Simulation summary

Interstitial O in Cd3ZnO4 (Pmn21) (in the growth that favours it most) was studied in r2SCAN with HSE06 band edges, where its midgap formation energy equals 2.48 eV. Within r²SCAN, the (001) surface of YMg5Rh6 (Cmmm) (ending in half a plane of YMg2 over 3 Rh) is found to have a surface energy per unit area of 2.0 J/m^2.